DFT results

[r²SCAN ΔSCF on r²SCAN+rVV10 geometries] a-Al2O3 (7.2 OH/nm²), surface O atom (bonded to H and 2 Al; donating an H bond to O; 2.5 Å below the adsorbate-free surface's top heavy atom) beside intact adsorbed Hf(OMe)4, surface coverage 0.90 nm⁻² (remark: its lab check passed, but had no case like this; one small patch, and a learned potential made the glass; the surface is metastable, as it has a lower form; partly dissociated, with a bond stretched by over 18%; a bond of the surface opens): oxygen 1s ionisation energy referred to the adsorbate-free surface's vacuum level after calibration against a single measured line = 537.65 eV, O 1s core-level shift with respect to the substrate line = 1.61 eV, initial-state part of BE(O 1s) − BE(substrate O 1s) = 1.05 eV, final-state component of the O 1s CLS (referenced to the substrate line) = 0.56 eV
[r²SCAN ΔSCF on r²SCAN+rVV10 geometries] a-SiO2 (4.1 OH/nm²), surface O atom (bonded to Si, and to Si of the adsorbate; 0.3 Å below the adsorbate-free surface's top heavy atom; one of 2 alike) beside the adsorbed product of the step O-H* + O-SiH2I* → (O)2SiH2* + HI (earlier: SiH2I2 binds at O-H and loses I as HI), surface coverage 0.69 nm⁻² (remark: its lab check passed, but had no case like this; one small patch, and a learned potential made the glass; the surface is metastable, as it has a lower form; the product may have lower forms): oxygen 1s ionisation energy referred to the adsorbate-free surface's vacuum level after calibration against a single measured line = 538.36 eV, O 1s core-level shift with respect to the substrate line = 0.15 eV, initial-state part of BE(O 1s) − BE(substrate O 1s) = -0.05 eV, final-state component of the O 1s CLS (referenced to the substrate line) = 0.20 eV